Calculated properties

the free ion's multiplets gives GdHSe (P-6m2) an effective magnetic moment of the free f ion at 300 K of 7.9 Bohr magnetons.